## a free-standing (111) film of 6 cation layers cut from polar orthorhombic (Pca21) ZrO2, polar axis c, with 1 × (OH⁻ added on the positive face and H⁺ added on the negative face), doped with 1 Ti for Zr per 46 Å² cell, dopants in the outermost cation layer at the polarization's positive face
r²SCAN+rVV10 results
remark: not checked against measurements
mean effective coordination number of Ti: 4.5
mean bond length of Ti: 1.912 Å
mean Bader charge of Ti: 2.26 e
mean change in the bond vectors far from the dopants: 0.00 Å